Calculated properties

ωB97M-V/SMD//B3LYP-D4 with no outer waters run on [Cu(HS)(H2O)] species in an aqueous medium, linear, singlet; ligand, in any protonation state: sulfide finished: Wiberg bond order from Cu to HS = 0.47, Wiberg bond order between Cu and coordinated water = 0.16